Computed values

Sn₂HfO₄ in P4₂/mbc, on the lattice of Sn2TiO4; DFT (r2SCAN) (remark: without LO-TO splitting); highest Γ-point phonon frequency: 703 cm⁻¹
Zr₃CoZn₂ in P4/mmm; DFT (LDA) (remark: not the ground state; doubtful); electronic density of states near the Fermi level (within about 0.2 eV): 0.654 states/eV per atom
Zr6PdSi2 in P-62m; PET-MAD-S 1.6 (machine-learned potential); cell volume per atom: 20.1 Å3/atom
LaCuGe₂Si in I4mm; DFT-PBEsol; lowest zone-center optical phonon frequency (negative if imaginary): 93.60 cm⁻¹; phonon-limited in-plane resistivity ρab at 300 K: 12.71 uOhm cm; e-ph resistivity at 300 K (I ∥ c): 56.26 uOhm cm; total EPC strength λ: 0.462; electron mean free path (EMFP) at 300 K: 8.680 nm
Pd₃In in R-3m; hybrid DFT (HSE06); cell volume per atom: 16.0 Å3/atom
BaHSBr in P6₃mc; r²SCAN+D3(BJ)-ATM; static dielectric constant: 6.7
Pd₇Cd in Fm-3m, +2.4% uniaxial strain along [110]; DFT (r2SCAN); crystal density: 11.53 g cm⁻³; mean NN distance: 2.781 angstrom; shortest Pd–X distance (X in the first shell): 2.781 angstrom; longest Pd–X distance (X = first-shell neighbor): 2.857 angstrom; mean transverse strain ε_trans: -0.903 %
Ga4Al2Sb3P3 in P3m1; DFT (r2SCAN); lowest zone-center optical phonon frequency (negative if imaginary): 36.19 cm⁻¹; κl,avg (300 K): 17.96 W/(m·K); lattice thermal conductivity κ⊥ (normal to c) at 300 K: 21.58 W/(m·K); lattice thermal conductivity (κxx + κyy + κzz)/3 at 300 K with one isotope per element: 18.34 W/(m·K)